Task: estimate the r2SCAN result for C4H6 (C2/m) (-1.5% biaxial strain in the (001) plane) (remark: doubtful).
Answer: effective mass of electrons 0.66 m_e

Q: What does PBEsol give for zirconium titanium palladium silicide (ZrTiPd₂Si₂) (R3m) (ε_biax = +1.6% in the (11-20) plane) (remark: doubtful)?
A: The effective mass of electrons is 1.01 m_e.

Q: What does DD-r2SCANH give for sodium silver hafnium sulfide (NaAg₃HfS₄) (P-43m)?
A: The theoretical minimum vertical band gap is 3.502 eV.

Q: What does PBEsol give for MgLa₂ intermetallic (I4/mmm) (pressurized to 3 GPa)?
A: The cell volume per atom is 28.7 Å³ per atom.

Q: What does HSE06 give for BaPdZn₃ intermetallic (Pm-3m)?
A: The cell volume per atom is 23.9 Å³ per atom.

Q: What does MACE-MPA-0 (machine-learned potential) give for Hg₂K₂STeSe (Cm)?
A: The formation energy from the elements is -0.63 eV/atom.

Q: What does mTASK give for KNiO6I (P312)?
A: The photon energy at which the absorption coefficient reaches 10 μm⁻¹ is 2.362 eV, the 589 nm reflectivity is 20.09 %, the refractive index n (λ = 589 nm) is 2.622, the absorption index k at 589 nm is 0.072, the refractive index n (λ = 193 nm) is 1.255 and the absorption index k at 193 nm is 0.666.

Task: estimate the PBEsol result for gold rhodium oxide (AuRhO₂) (R-3m) (sheared by +3.6% between the [1-100] and [0001] axes).
Answer: median optical transition energy E_med 2.657 eV, strain energy 1.656 meV/atom and shearing stress 1.184 GPa

Q: What does r2SCAN give for AuCu3-type YSn3 (Pm-3m)?
A: The density of states within about 0.2 eV of the Fermi energy is 0.522 states/eV per atom, the average vF is 7.785 10⁵ m/s, the VRH shear modulus G is 17.95 GPa, the VRH Young's modulus is 49.19 GPa, the second-order elastic constant C11 is 75.03 GPa and the second-order elastic constant C12 is 57.37 GPa.

Q: What does HSE06 give for ZnSiO3 (Ibam) (-2% uniaxial strain along [001])?
A: The theoretical minimum vertical band gap is 5.622 eV.

Task: estimate the PBEsol result for indium bismuth selenide (In₂BiSe) (Imma) (remark: doubtful).
Answer: E − E(C2/m ordering) 18.68 meV/atom

Task: estimate the r2SCAN result for CdRb₂GeSe₄ (C2).
Answer: cell volume per atom 32.8 Å³ per atom

Q: What does PBEsol give for V2Nb2Ge3 (R-3m) (on the lattice of Ti2Nb2Ge3)?
A: The density of states within about 0.2 eV of the Fermi energy is 1.020 states/eV per atom, the spin polarisation in the vicinity of the Fermi level is 57.49 % and the maximum spin magnetic moment on a single atom is 0.918 μB.

Task: estimate the r2SCAN+rVV10 result for ScGe₂SbTe₅ (P3m1) (pressurized to 3 GPa).
Answer: volumetric strain -5.744 %

Q: What does RPA@r2SCAN give for AlB₅N₅As (P-6m2)?
A: The formation energy from the elements is 0.01 eV/atom.

Task: estimate the PBEsol result for V₅Pd₇ intermetallic (C2/m).
Answer: cell volume per atom 13.8 Å³ per atom

Task: estimate the optB88-vdW result for germania (GeO₂) (I4₁/amd).
Answer: effective mass of electrons 0.24 m_e

Task: estimate the r2SCAN result for zirconium nickel silicide (ZrNi₂Si₂) (I4/mmm) (ε_biax = +2% in the (100) plane).
Answer: density of states within about 0.2 eV of the Fermi energy 0.585 states/eV per atom, strain energy 10.37 meV/atom and average in-plane stress (σxx + σyy)/2 (tensile > 0) 5.901 GPa

Task: estimate the SCAN result for YPb3 (Pm-3m) (on the lattice of CaPb3) (remark: doubtful).
Answer: density of states within about 0.2 eV of the Fermi energy 0.497 states/eV per atom and average vF 6.518 10⁵ m/s

Q: What does SOGGA give for HfMn4Zn (F-43m)?
A: The cell volume per atom is 12.5 Å³ per atom.

Task: estimate the r2SCAN result for scandium iridium cobalt silicide (ScIrCoSi) (F-43m).
Answer: theoretical bandgap energy 0.00 eV

Task: estimate the HSE06+D3(BJ) result for CH₃Cl (P2₁/c).
Answer: theoretical bandgap energy 6.88 eV

Task: estimate the rSCAN result for rubidium aluminum fluoride (Rb₃AlF₆) (I4/mmm) (remark: doubtful).
Answer: direction-averaged hole mass mh (harmonic mean) 7.466 m_e

Q: What does BEEF-vdW give for V₃Co₂ intermetallic (C2/c)?
A: The density of states within about 0.2 eV of the Fermi energy is 1.285 states/eV per atom.

Task: estimate the HSE06 result for AgBC₄PN₃ (R3m) (+2.4% axial strain along [11-20] at fixed cross-section).
Answer: average nearest-neighbor distance 1.384 angstrom, distance from nitrogen to the closest atom in its first coordination shell 1.152 angstrom and d_max from N to its first coordination shell 1.153 angstrom

Task: estimate the r2SCAN result for MoW₃Rh₈ intermetallic (Pm).
Answer: density 14.29 g/cm³ and average nearest-neighbor distance 2.693 angstrom

Q: What does rev-vdW-DF2 give for AuTlBr4 (C2/m) (remark: doubtful)?
A: The direction-averaged hole mass mh (harmonic mean) is 0.993 m_e.

Q: What does rVV10 give for C4N5Se3 (P-1)?
A: The formation energy from the elements is 0.45 eV/atom.

Q: What does HSE06 give for magnesium nickel tantalum oxide (MgNi₂TaO₆) (R3)?
A: The maximum spin magnetic moment on a single atom is 1.476 μB.

Task: estimate the GAM result for cobalt iridium fluoride (CoIrF₆) (P-3) (remark: doubtful: it includes the strain energy of another functional's geometry).
Answer: formation energy from the elements -1.57 eV/atom

Q: What does HSE06 give for InSbF₆ (C2/m) (+1.5% uniaxial strain parallel to [100])?
A: The theoretical bandgap energy is 4.09 eV.

Q: What does PET-OMat-S (machine-learned potential) give for NiSn8 (P-62m) (remark: without LO-TO splitting)?
A: The highest Γ-point phonon frequency is 163 cm-1.